Simulation summary

| crystal | case | functional | remark | result |
|---|---|---|---|---|
| the reaction CH3C(C)C(C)CH3* → CH3C(C)CCH3* + C* on Ru(0001) | - | harmonic transition-state theory on RPBE//rev-vdW-DF2 | - | log10 of the forward rate constant in s⁻¹ (200 °C) -1.0; log10 of the forward rate constant in s⁻¹ (300 °C) 1.5; log10 of the forward rate constant in s⁻¹ (400 °C) 3.2; log10 of the backward rate constant in s⁻¹ (300 °C, per site at unit coverages) 5.4 |
| *COOH → *CO2 + *H on Mo(110) predosed with oxygen to 10.7 atoms nm⁻² | cell cross-section 1.12 nm^2 | harmonic transition-state theory on r2SCAN+rVV10//rev-vdW-DF2 | the same calculation in rev-vdW-DF2 missed its lab check on clean surfaces' barriers; the layer has a lower arrangement that the search missed; the barrier may be far too high, as the path may not begin at the reactant's lowest pose; the layer rearranges into a higher form than its reference, and a lower one may exist | log10 of the forward rate constant in s⁻¹ (200 °C) -4.7; log10 of the forward rate constant in s⁻¹ (300 °C) -1.6; log10 of the forward rate constant in s⁻¹ (400 °C) 0.5 |